| formula | system | theory | remark | thermochemical threshold energy at 0 K [eV] |
|---|---|---|---|---|
| the gas-phase dissociative ionization e⁻ + ZnCl(hmds) → Zn(hmds) + Cl⁺ + 2 e⁻ | hmds: bis(trimethylsilyl)amido | B2GP-PLYP-D3(BJ)//ωB97X-D3(BJ) | not checked against measurements | 17.45 |
| gas-phase dissociative electron attachment e⁻ + SiMe2(OiPr) → SiMe2 + OiPr⁻ | - | B2GP-PLYP-D3(BJ)//ωB97X-D3(BJ) | not checked against measurements | 2.14 |
| gas-phase ion-pair dissociation e⁻ + CH$_3$CHF → CH$_3$CH⁺ (rearranged) + F⁻ + e⁻ | parent molecule: 1-fluoroethyl radical | PBE0-D3(BJ)//ωB97X-D3(BJ) | not checked against measurements | 9.33 |
| gas-phase dissociative electron attachment e⁻ + Et2S2 → CH3CH2SSCH2 + CH3⁻ | parent molecule: diethyl disulfide | CCSD(T)//ωB97X-D3(BJ) | not checked against measurements | 3.51 |
| formation of the HOCO⁺/CF$_3$⁻ ion pair in electron collisions with free CF$_3$COOH molecules | parent molecule: trifluoroacetic acid | B2GP-PLYP-D3(BJ)//ωB97X-D3(BJ) | not checked against measurements | 10.07 |
| dissociative ionization of gaseous SiF$_3$(OAc) to SiF$_3$⁺ + OAc + 2e⁻ by electron impact | - | PBE0-D3(BJ)//ωB97X-D3(BJ) | not checked against measurements | 14.30 |
| the gas-phase dissociative electron attachment e⁻ + GaH(AsH3) → GaH⁻ + AsH3 | - | B2GP-PLYP-D3(BJ)//ωB97X-D3(BJ) | not checked against measurements | 0.16 |
| e + WSF → S + WF+ + 2e (dissociative ionization, gas phase) | - | B2GP-PLYP-D3(BJ)//ωB97X-D3(BJ) | not checked against measurements | 13.77 |